formula  symmetry  case  method  result
Ba2OI2  Ibam  (001) in-plane biaxial strain of -0.75%  DFT (PBE)  longest distance from Ba to its first shell of neighbours 2.541 Å; strain normal to the (001) plane 0.401 %
BaZnF4  Cmc2_1  ε_[100] = +1%, uniaxial  r2SCAN meta-GGA  longest distance from Ba to its first shell of neighbours 2.993 Å; mean transverse strain -0.471 %
CsBaI3  Pnma  -  r2SCAN meta-GGA  longest distance from Ba to its first shell of neighbours 3.697 Å
BaSrCoNiO5  Pmmm  at 6 GPa  DFT (PBE)  longest distance from Ba to its first shell of neighbours 2.756 Å; change in volume -4.543 %
orthorhombic BaTiO3  -  (010) in-plane biaxial strain of +1.5%  DFT (PBEsol)  longest distance from Ba to its first shell of neighbours 2.973 Å; strain normal to the (010) plane -0.633 %
Ba2Sn  Pnma  ε_[001] = +3%, uniaxial  DFT (PBE)  longest distance from Ba to its first shell of neighbours 3.736 Å; mean transverse strain -0.980 %
Ba2SrTi3O9  Pmm2  ε_[100] = +0.5%, uniaxial  r2SCAN meta-GGA  longest distance from Ba to its first shell of neighbours 2.891 Å; mean transverse strain -0.167 %
Ba3ZrTi2O9  Pmm2  under 6 GPa pressure  r2SCAN meta-GGA  longest distance from Ba to its first shell of neighbours 2.948 Å; change in volume -3.741 %
BaSrTi2O6  Imm2  (010) in-plane biaxial strain of +2.4%  DFT (PBE)  longest distance from Ba to its first shell of neighbours 3.098 Å; strain normal to the (010) plane -1.557 %
Ba2SI2  Ibam  -1.5% uniaxial strain along [010]  DFT (PBE)  longest distance from Ba to its first shell of neighbours 2.994 Å; mean transverse strain 0.668 %
BaPO3  P2_1/c  ε_[100] = +1.5%, uniaxial  DFT (PBEsol)  longest distance from Ba to its first shell of neighbours 2.975 Å; mean transverse strain -0.502 %
BaPbZr2O6  Pmm2  (001) in-plane biaxial strain of +2%  r2SCAN meta-GGA  longest distance from Ba to its first shell of neighbours 3.127 Å; strain normal to the (001) plane -1.346 %